H-covered GaN(0001) surface, neutral Ca atom on Ga's site, 0.75 ML H coverage, 1.05 nm² surface cell by RPBE//r2SCAN+rVV10 (remark: r2SCAN+rVV10 missed its lab check; includes a rearrangement of the surface; may include the trapping of the dopant's carrier; the polar slab has an unscreened field) → threefold-site surface segregation energy relative to the fifth atomic layer (negative if favorable) -1.69 eV, energy change on moving the solute from the fifth to the third atomic layer (negative if favourable) 0.01 eV